DFT results

According to PBEsol, Te substituting for Se (site 1 of 2) in a sheet of ZrSe₂I₂ (1/12 substitution) (remark: doubtful) has an electron affinity of 4.5 eV. According to mBEEF, a (001)-cut slab of AlBiO₃ (with a thickness of about 10 Å, orientation given in the ordered crystal's own axes) has an electron affinity of 4.0 eV. According to LDA, the (10-10) face of rhombohedral Sn₃CdSe₄ (R-3m) (3.6 Å thick) has an electron affinity of 4.7 eV. At the PBEsol level, the (11-20) face of trigonal TlMgO₆I (P312) (7.8 Å thick) shows an electron affinity of 7.0 eV.